{"formula": "wurtzite CdSe", "sg": "P63mc", "case": "substitutional Ca on the Cd site, optimal growth conditions for doping, Ca at -3.2 eV and Cd at 0 eV on a chemical-potential scale where the pure elements are 0", "xc": "r2SCAN+rVV10 with HSE06 band edges", "remark": "not checked against measurements", "E_f(q = 0, EF = E_VBM) [eV]": 0.84, "E_form (EF at midgap) [eV]": 0.84}
{"formula": "luzonite Ga3AlAs4", "sg": "P-43m", "case": "substitutional Sb on the Al site, alloy with ordered site occupancies, growth conditions best suited to forming the defect, μ_Sb − μ_Sb(elemental) = 0 eV, μ_Al − μ_Al(elemental) = -1.25 eV", "xc": "r2SCAN with HSE06 band edges", "remark": "not checked against measurements", "E_f(q = +2, EF = E_VBM) [eV]": 0.01, "E_f(q = +1, EF = E_VBM) [eV]": 0.81, "E_f(q = 0, EF = E_VBM) [eV]": 2.07, "E_f(q = -1, EF = E_VBM) [eV]": 3.92, "E_f(q = -2, EF = E_VBM) [eV]": 5.78, "E_form (EF at midgap) [eV]": 1.65}